transition-state theory on rev-vdW-DF2//r2SCAN+rVV10 gives the reaction SiH(NMe2)3 → Si(NMe2)3* + H* (SiH(NMe2)3 = tris(dimethylamino)silane) on clean tungsten (110) surface (in-plane cell area 1.13 nm², pressure of the gas 10 Pa) (remark: this method missed its lab check on sticking probabilities; an upper limit; no saddle was found) a log10(net TOF / s⁻¹) at 150 °C, without competing reactions of 4.3, a log10(net TOF / s⁻¹) at 250 °C, without competing reactions of 4.3, a log10(net TOF / s⁻¹) at 350 °C, without competing reactions of 4.2 and a log10(net TOF / s⁻¹) at 450 °C, without competing reactions of 4.2.
LAK on r2SCAN geometries gives an O atom (bonded to 3 In at 2.08 to 2.14 Å) in InGaZnO4 in the amorphous phase (defect-free, melt-quenched sample 2) (remark: such values missed their lab check; a learned potential made the glass) a ¹⁷O QCC (C_Q) of 4.53 MHz.
transition-state theory on r2SCAN+rVV10 gives the reaction N-H* + PH2(tBu) → N-PH2* + isobutane (PH2(tBu) = (tert-butyl)phosphine) on amorphous Si3N4 with 4.3 NH2 and 4.3 NH per nm² (1.16 nm² cell, gas at 10 Pa) (remark: this method missed its lab check on sticking probabilities; its edge-sharing tetrahedra may be unusually reactive; one patch of a glass that a learned potential made; the slab has a lower form; with estimated vibrations) a log10(A / s⁻¹) for the reaction from the adsorbed state at 250 °C of 11.4 and a log10(k/s⁻¹) from the adsorbed state at 250 °C of -15.6.
rev-vdW-DF2//r2SCAN+rVV10 gives H2O2 adsorbed on Si0.5Ge0.5(100)-(2×1), with one Cl on each dimer atom (coverage 0.82 per nm², intact) (remark: not checked against measurements; one random arrangement of the alloy; at best metastable, as a reacted form is lower in r2SCAN+rVV10) a binding energy to the surface (negative if bound) of -0.28 eV.
HSE06 + one-dimensional multiphonon theory gives H in an interstitial position paired with H in an interstitial position in 4H-carborundum in P6_3mc, no. 186 (spin-polarized, total moment 1 μB at charge state -1 and 0 μB at charge state -2) (remark: one charge is never the lowest (negative U); the pair isn't bound at some charges; the carrier changes its orbital on the way; such values missed their lab check badly, and real capture can be far faster) a direct multiphonon electron capture cross-section at 300 K, charge state -1 of 2e-18 cm², a direct multiphonon electron capture cross-section at 150 K, charge state -1 of 3.8e-19 cm², a direct multiphonon electron capture cross-section at 450 K, charge state -1 of 5.8e-18 cm², an electron capture coefficient Cn at 300 K by direct multiphonon capture, initial charge state -1 of 3.8e-11 cm³/s and a thermal activation energy of σn near 300 K, electron capture at q = -1 of 0.07 eV.
rev-vdW-DF2 predicts that CH2OH on Ru(10-15) precovered with 1.8 ethylbenzene molecules per nm² (1.69 nm² cell, PhEt: ethylbenzene) (remark: this method missed its lab check on clean surfaces) has a ΔE_form with CH4, H2O and H2 gases as the energy reference of 0.84 eV.
r2SCAN+rVV10 gives a loss peak (mostly the O-H stretch of OH bonded to Si; the higher in wavenumber of 2 such) in the infrared difference spectrum (after less before, reacting groups only, field normal to the surface, 20 cm-1 line width) of the step O-H* + Si2Cl6 → O-Si(SiCl3)Cl2* + HCl (SiCl3 = trichlorosilyl) on a-SiO2 surface at a coverage of 4.1 OH/nm² (in-plane cell area of 1.5 nm²) (remark: such values missed their lab check in r2SCAN+rVV10; one small patch, and a learned potential made the glass; the product may have lower forms) a vibrational frequency in the harmonic approximation of 3861 cm^-1.
r2SCAN+rVV10 predicts that the reaction Hf(HCOO)* + 3 F* → Hf vacancy + HfF3(HCOO)(g) at a top Hf atom (originally bonded to 5 F and 1 O) on amorphous HfO2 with 6.7 F per nm² (1.19 nm² cell) (remark: not checked against measurements; one patch of a glass that a learned potential made; the surface is metastable, as it has a lower form) has an energy to desorb the etch product of 4.69 eV.
HSE06-D3(BJ)//r2SCAN+rVV10 predicts that a neutral Al atom on Ga's site in (001)-oriented GaAs with a clean c(4×4)α surface (A = 1.28 nm² per surface cell) (remark: r2SCAN+rVV10 missed its lab check) has a segregation energy from the ninth to the top atomic layer, negative if favourable of 0.18 eV, a segregation energy from the ninth atomic layer to the third atomic layer (negative if favourable) of 0.01 eV, a segregation energy from the ninth atomic layer to the fifth atomic layer (negative if favourable) of 0.00 eV and a segregation energy from the ninth atomic layer to the seventh atomic layer (negative if favourable) of 0.00 eV.
rev-vdW-DF2//r2SCAN+rVV10 gives the reaction Al* + F* + HBr(g) → AlBr* + HF(g) at a top Al atom (originally bonded to 2 O and 2 F) on amorphous Al2O3 surface with an F coverage of 7.2 nm⁻² (surface area of 1.11 nm² per cell) (remark: not checked against measurements; one patch of a glass that a learned potential made; the surface is metastable, as it has a lower form) a reaction energy of the ligand's uptake of 0.27 eV.
HSE06 on r2SCAN geometries gives an O atom (bonded to 1 Ga and 3 Zn; 3.87 Å from the defect) at interstitial H (charge -1; as a hydroxyl; nearest metals Ga at 2.3 Å, Zn at 2.4 Å, Zn at 2.5 Å, Ga at 2.6 Å and In at 2.8 Å) in a-InGaZnO (In:Ga:Zn = 1:1:2) (remark: such values missed their lab check; a learned potential made the glass; metals trap two of the electrons, and in HSE06 such forms are almost never as stable as charge +1; includes a lasting rearrangement of the glass) a ¹⁷O QCC (C_Q) of -2.65 MHz.
optB86b-vdW gives a parallel bilayer of GaSe-type AlS on H-MoTe2 sliding from AbA BccB to AbA CaaC stacking (stacking listed bottom to top, anions in uppercase, layers strained to a common in-plane lattice constant) (remark: not checked against measurements) a lattice constant a of 3.540 Å, a shift in the vacuum electrostatic potential step, Δ(V_above − V_below) of -13.2 mV and a half the magnitude of the change in 2D out-of-plane polarization on switching of 0.058 pC/m.
RPBE//r2SCAN+rVV10 predicts that the reaction Ga* + 3 F* + 2 Sn(acac)2(g) → GaF(acac)2(g) + 2 SnF(acac)(g) at the added Ga atom (originally bonded to 6 F) on GaF3(01-12) with one added GaF3 unit (2.01 nm² cell) (remark: r2SCAN+rVV10 missed its lab check on which materials etch) has an overall ΔE per removed atom of -0.63 eV.
DFT-r2SCAN predicts that Cl substituting for Co at the (112)[1-10] Σ3 symmetric tilt grain boundary in fluorite-type CoSi2 (preferred segregation site, areal solute density 1/1.04 nm⁻²) has a minimum Cl-Si distance from the solute of 2.18 Å, a minimum Cl-Co distance from the solute of 2.93 Å, an atoms-in-molecules (AIM) charge of the Cl solute atom of -0.97 e and a Voronoi atomic volume of segregated Cl of 15.8 Å^3.
DFT-r2SCAN predicts that interstitial O at the asymmetric 33.6° grain boundary (-2 -13 5)/(-3 -3 2) (Σ33) in bcc Mo (site ranked 28 of 90 from the most stable by a learned potential, 0.72 solute atoms per nm²) has a nearest-neighbor O-Mo distance (shortest) of 2.08 Å, an oxygen solute charge by Bader partitioning of -1.26 e and a Voronoi atomic volume at the oxygen solute of 10.9 Å^3.
r2SCAN + T-matrix and Boltzmann transport gives N on Si's site in diamond cubic Si in Fd-3m (charge -1, N relaxed off the site, no free-carrier scattering, 1e20 defects/cm³) (remark: this method missed its lab check on dopants that give free carriers) a lattice thermal conductivity (T = 300 K, boundary mean free path Λb = 20 nm) of 12.6 W m⁻¹ K⁻¹, a lattice thermal conductivity (T = 300 K, boundary mean free path Λb = 100 nm) of 22.9 W m⁻¹ K⁻¹ and a lattice thermal conductivity (T = 300 K, boundary mean free path Λb = 1000 nm) of 35.2 W m⁻¹ K⁻¹.